According to hybrid DFT (HSE06), Ti on B's site in cubic BAs (F-43m) (in its lowest form at each charge) (remark: not checked against measurements) has a lowest eigenvalue of the elastic dipole tensor in charge state 0 (positive for lattice expansion) of 17.7 eV, a median of the three elastic dipole tensor eigenvalues for the defect with charge 0 (positive when the crystal tends to expand) of 17.7 eV and a maximum eigenvalue of the elastic dipole tensor P_ij for q = 0 (positive = expansive) of 21.5 eV.
According to DFT (r2SCAN), a Re-on-Si substitution in 4H-SiC (ground-state structure at each charge state q) (remark: not checked against measurements) has an algebraically smallest eigenvalue of P_ij, the elastic dipole tensor, in the -1 charge state with E_F at the valence-band edge (positive if the crystal expands) of 9.5 eV, a P_2 (principal elastic dipole components ordered P_1 ≤ P_2 ≤ P_3, positive = expansive), q = -1, E_F = E_VBM of 9.5 eV and a P_max(q = -1, E_F = E_VBM), largest eigenvalue of the elastic dipole tensor (positive = expansion) of 12.2 eV.
According to DD-r²SCAN, Ag on Ga's site in zinc-blende GaAs (F-43m) (in its lowest form at each charge) has a lowest eigenvalue of the elastic dipole tensor in charge state 0 (positive for lattice expansion) of -0.2 eV, a median of the three elastic dipole tensor eigenvalues for the defect with charge 0 (positive when the crystal tends to expand) of 0.8 eV and a maximum eigenvalue of the elastic dipole tensor P_ij for q = 0 (positive = expansive) of 7.0 eV.
According to hybrid DFT (HSE06), Mg on Ga's site next to P on N's site in wurtzite GaN (P63mc) (in its lowest form at each charge) (remark: not checked against measurements) has a lowest eigenvalue of the elastic dipole tensor in charge state 0 (positive for lattice expansion) of 12.4 eV, a median of the three elastic dipole tensor eigenvalues for the defect with charge 0 (positive when the crystal tends to expand) of 24.1 eV and a maximum eigenvalue of the elastic dipole tensor P_ij for q = 0 (positive = expansive) of 24.1 eV.
According to DFT (r2SCAN), Zr on Si's site next to interstitial H in alpha-quartz SiO2 (P3221) (in its lowest form at each charge) (remark: not checked against measurements) has an algebraically smallest eigenvalue of P_ij, the elastic dipole tensor, in the -1 charge state with E_F at the valence-band edge (positive if the crystal expands) of 2.7 eV, a P_2 (principal elastic dipole components ordered P_1 ≤ P_2 ≤ P_3, positive = expansive), q = -1, E_F = E_VBM of 7.6 eV and a P_max(q = -1, E_F = E_VBM), largest eigenvalue of the elastic dipole tensor (positive = expansion) of 11.1 eV.
At the DD-r²SCAN level, Mg on Hf's site next to Zr on Hf's site in HfO2 (Pca21) (in its lowest form at each charge) (remark: not checked against measurements) shows an algebraically smallest eigenvalue of P_ij, the elastic dipole tensor, in the -2 charge state with E_F at the valence-band edge (positive if the crystal expands) of 0.3 eV, a P_2 (principal elastic dipole components ordered P_1 ≤ P_2 ≤ P_3, positive = expansive), q = -2, E_F = E_VBM of 5.5 eV and a P_max(q = -2, E_F = E_VBM), largest eigenvalue of the elastic dipole tensor (positive = expansion) of 7.8 eV.
According to DFT (r2SCAN), P on Si's site next to P on Si's site in ZrSiO4 (I41/amd) (in its lowest form at each charge) (remark: the pair may not be bound; not checked against measurements) has an algebraically smallest eigenvalue of P_ij, the elastic dipole tensor, in the +2 charge state with E_F at the valence-band edge (positive if the crystal expands) of -10.2 eV, a P_2 (principal elastic dipole components ordered P_1 ≤ P_2 ≤ P_3, positive = expansive), q = +2, E_F = E_VBM of -2.2 eV and a P_max(q = +2, E_F = E_VBM), largest eigenvalue of the elastic dipole tensor (positive = expansion) of -2.0 eV.
According to DFT (r2SCAN), a Ti-on-B substitution in BN (F-43m, cubic) (ground-state structure at each charge state q) (remark: not checked against measurements) has a lowest eigenvalue of the elastic dipole tensor in charge state 0 (positive for lattice expansion) of 28.5 eV, a median of the three elastic dipole tensor eigenvalues for the defect with charge 0 (positive when the crystal tends to expand) of 28.5 eV and a maximum eigenvalue of the elastic dipole tensor P_ij for q = 0 (positive = expansive) of 32.4 eV.
According to DFT-PBEsol, a Zr-vacancy complex in body-centered cubic W (in the lowest-energy configuration along its migration path) (remark: this method missed its lab check) has a lowest principal elastic dipole moment (positive sign: defect expands the lattice) of -6.9 eV, a P_2, elastic dipole tensor eigenvalue with P_1 ≤ P_2 ≤ P_3 (positive for expansion) of -0.9 eV and a maximum eigenvalue of the elastic dipole tensor P_ij (positive = expansive) of -0.9 eV.
At the hybrid DFT (HSE06) level, B in an interstitial position in zinc blende ZnS (in the lowest-energy configuration along its migration path) (remark: a rival form or path lies close; not checked against measurements) shows an algebraically smallest eigenvalue of P_ij, the elastic dipole tensor, in the -1 charge state with E_F at the valence-band edge (positive if the crystal expands) of 7.4 eV, a P_2 (principal elastic dipole components ordered P_1 ≤ P_2 ≤ P_3, positive = expansive), q = -1, E_F = E_VBM of 7.8 eV and a P_max(q = -1, E_F = E_VBM), largest eigenvalue of the elastic dipole tensor (positive = expansion) of 11.1 eV.
According to DFT (r2SCAN), a Zn-on-Sn substitution complexed with a N-on-O substitution in rutile SnO2 (ground-state structure at each charge state q) (remark: not checked against measurements) has an algebraically smallest eigenvalue of P_ij, the elastic dipole tensor, in the +3 charge state with E_F at the valence-band edge (positive if the crystal expands) of 1.5 eV, a P_2 (principal elastic dipole components ordered P_1 ≤ P_2 ≤ P_3, positive = expansive), q = +3, E_F = E_VBM of 11.0 eV and a P_max(q = +3, E_F = E_VBM), largest eigenvalue of the elastic dipole tensor (positive = expansion) of 16.7 eV.
According to DFT (r2SCAN), substitutional Se complexed with substitutional S in diamond cubic Si (ground-state structure at each charge state q) has an algebraically smallest eigenvalue of P_ij, the elastic dipole tensor, in the +2 charge state with E_F at the valence-band edge (positive if the crystal expands) of -1.9 eV, a P_2 (principal elastic dipole components ordered P_1 ≤ P_2 ≤ P_3, positive = expansive), q = +2, E_F = E_VBM of -1.9 eV and a P_max(q = +2, E_F = E_VBM), largest eigenvalue of the elastic dipole tensor (positive = expansion) of 15.8 eV.
According to hybrid DFT (HSE06), H in an interstitial position complexed with a Ca-on-Al substitution in α-Al2O3 (ground-state structure at each charge state q) (remark: the supercell may bias an open shell's anisotropy; not checked against measurements) has an algebraically smallest eigenvalue of P_ij, the elastic dipole tensor, in the +2 charge state with E_F at the valence-band edge (positive if the crystal expands) of 16.1 eV, a P_2 (principal elastic dipole components ordered P_1 ≤ P_2 ≤ P_3, positive = expansive), q = +2, E_F = E_VBM of 24.5 eV and a P_max(q = +2, E_F = E_VBM), largest eigenvalue of the elastic dipole tensor (positive = expansion) of 40.3 eV.
According to DFT (r2SCAN), a Sn-on-In substitution complexed with a Cd-on-In substitution in zinc blende InP (F-43m, cubic) (ground-state structure at each charge state q) has a lowest eigenvalue of the elastic dipole tensor in charge state 0 (positive for lattice expansion) of -0.2 eV, a median of the three elastic dipole tensor eigenvalues for the defect with charge 0 (positive when the crystal tends to expand) of 0.0 eV and a maximum eigenvalue of the elastic dipole tensor P_ij for q = 0 (positive = expansive) of 0.0 eV.
At the hybrid DFT (HSE06) level, interstitial Pd in Si2N2O (Cmc21) (in the lowest form on its migration path) (remark: not checked against measurements) shows a lowest eigenvalue of the elastic dipole tensor in charge state 0 (positive for lattice expansion) of 1.9 eV, a median of the three elastic dipole tensor eigenvalues for the defect with charge 0 (positive when the crystal tends to expand) of 2.1 eV and a maximum eigenvalue of the elastic dipole tensor P_ij for q = 0 (positive = expansive) of 4.3 eV.
At the DFT (r2SCAN) level, a Zr-on-Sc substitution complexed with a N-on-O substitution in cubic Sc2O3 (Ia-3, cubic) (ground-state structure at each charge state q) (remark: not checked against measurements) shows a lowest eigenvalue of the elastic dipole tensor in charge state 0 (positive for lattice expansion) of 3.4 eV, a median of the three elastic dipole tensor eigenvalues for the defect with charge 0 (positive when the crystal tends to expand) of 4.1 eV and a maximum eigenvalue of the elastic dipole tensor P_ij for q = 0 (positive = expansive) of 5.4 eV.
According to DD-r²SCAN, a Ti-on-Hf substitution complexed with a La-on-Hf substitution in zircon-type HfSiO4 (ground-state structure at each charge state q) (remark: the supercell may bias an open shell's anisotropy; not checked against measurements) has an algebraically smallest eigenvalue of P_ij, the elastic dipole tensor, in the +1 charge state with E_F at the valence-band edge (positive if the crystal expands) of 15.9 eV, a P_2 (principal elastic dipole components ordered P_1 ≤ P_2 ≤ P_3, positive = expansive), q = +1, E_F = E_VBM of 17.5 eV and a P_max(q = +1, E_F = E_VBM), largest eigenvalue of the elastic dipole tensor (positive = expansion) of 28.3 eV.
According to hybrid DFT (HSE06), a Cr-on-Al substitution in rhombohedral LaAlO3 (R-3c, rhombohedral) (ground-state structure at each charge state q) (remark: rough, as the host's stress is far from linear; the supercell may bias an open shell's anisotropy; not checked against measurements) has an algebraically smallest eigenvalue of P_ij, the elastic dipole tensor, in the +1 charge state with E_F at the valence-band edge (positive if the crystal expands) of 0.9 eV, a P_2 (principal elastic dipole components ordered P_1 ≤ P_2 ≤ P_3, positive = expansive), q = +1, E_F = E_VBM of 2.3 eV and a P_max(q = +1, E_F = E_VBM), largest eigenvalue of the elastic dipole tensor (positive = expansion) of 3.5 eV.
At the DD-r²SCAN level, a Hg-on-Ge substitution in rutile GeO2 (ground-state structure at each charge state q) (remark: not checked against measurements) shows an algebraically smallest eigenvalue of P_ij, the elastic dipole tensor, in the -2 charge state with E_F at the valence-band edge (positive if the crystal expands) of 22.5 eV, a P_2 (principal elastic dipole components ordered P_1 ≤ P_2 ≤ P_3, positive = expansive), q = -2, E_F = E_VBM of 38.3 eV and a P_max(q = -2, E_F = E_VBM), largest eigenvalue of the elastic dipole tensor (positive = expansion) of 39.7 eV.
At the DD-r²SCAN level, Si on Ge's site next to interstitial F in diamond-cubic Ge (Fd-3m) (in its lowest form at each charge) shows an algebraically smallest eigenvalue of P_ij, the elastic dipole tensor, in the +1 charge state with E_F at the valence-band edge (positive if the crystal expands) of 3.0 eV, a P_2 (principal elastic dipole components ordered P_1 ≤ P_2 ≤ P_3, positive = expansive), q = +1, E_F = E_VBM of 3.0 eV and a P_max(q = +1, E_F = E_VBM), largest eigenvalue of the elastic dipole tensor (positive = expansion) of 15.0 eV.
According to DFT (r2SCAN), La on Zr's site next to Nb on Zr's site in monoclinic ZrO2 (P21/c) (in its lowest form at each charge) (remark: not checked against measurements) has a lowest eigenvalue of the elastic dipole tensor in charge state 0 (positive for lattice expansion) of 7.1 eV, a median of the three elastic dipole tensor eigenvalues for the defect with charge 0 (positive when the crystal tends to expand) of 12.1 eV and a maximum eigenvalue of the elastic dipole tensor P_ij for q = 0 (positive = expansive) of 17.4 eV.
At the hybrid DFT (HSE06) level, S on N's site next to a vacancy of N in wurtzite AlN (P63mc) (in its lowest form at each charge) (remark: not checked against measurements) shows an algebraically smallest eigenvalue of P_ij, the elastic dipole tensor, in the +1 charge state with E_F at the valence-band edge (positive if the crystal expands) of 8.7 eV, a P_2 (principal elastic dipole components ordered P_1 ≤ P_2 ≤ P_3, positive = expansive), q = +1, E_F = E_VBM of 14.3 eV and a P_max(q = +1, E_F = E_VBM), largest eigenvalue of the elastic dipole tensor (positive = expansion) of 23.0 eV.
According to DFT (r2SCAN), a Ti-on-Mg substitution complexed with a B-on-Mg substitution in periclase (MgO) (ground-state structure at each charge state q) (remark: the supercell may bias an open shell's anisotropy; not checked against measurements) has an algebraically smallest eigenvalue of P_ij, the elastic dipole tensor, in the +1 charge state with E_F at the valence-band edge (positive if the crystal expands) of 3.0 eV, a P_2 (principal elastic dipole components ordered P_1 ≤ P_2 ≤ P_3, positive = expansive), q = +1, E_F = E_VBM of 7.5 eV and a P_max(q = +1, E_F = E_VBM), largest eigenvalue of the elastic dipole tensor (positive = expansion) of 10.0 eV.
According to hybrid DFT (HSE06), substitutional Mg complexed with substitutional Al in cubic diamond (C) (ground-state structure at each charge state q) has an algebraically smallest eigenvalue of P_ij, the elastic dipole tensor, in the -1 charge state with E_F at the valence-band edge (positive if the crystal expands) of 16.4 eV, a P_2 (principal elastic dipole components ordered P_1 ≤ P_2 ≤ P_3, positive = expansive), q = -1, E_F = E_VBM of 64.4 eV and a P_max(q = -1, E_F = E_VBM), largest eigenvalue of the elastic dipole tensor (positive = expansion) of 64.4 eV.